Computed values

| Formula | Case | Theory | Remark | Change in slab spin moment due to the molecular overlayer (ferromagnetic state) [μB per molecule] |
|---|---|---|---|---|
| unmodified cobalt (0001) | ordered monolayer of the phosphonic acid C11H25O3P (R-PO(OH)2 → RPO3H* + ½ H2, R = undecyl), molecular coverage 3.17 nm⁻², 1 per periodic cell | optB88-vdW on rev-vdW-DF2 geometries | not checked against measurements; uncertain by about 0.2 μB | 0.1 |